{"compound": "Pca2₁ Hf0.5Zr0.5O2 with 6.25% Al on cation sites and 3.12% F on anion sites", "system": "zero external stress, single Hf15Zr15Al2O62F2 SQS cell, concerted ferroelectric switching via tetragonal geometry", "method": "LDA", "remark": "not checked against measurements; the tetragonal structure is distorted", "ΔE_sw (switching barrier) [meV per formula unit]": 56.1, "ΔE between final and initial polarization states, E_final − E_initial, with dopants kept on their original sites [meV per formula unit]": 19.9, "spontaneous polarization P_s (half the switched charge along c) [μC cm⁻²]": 51.2}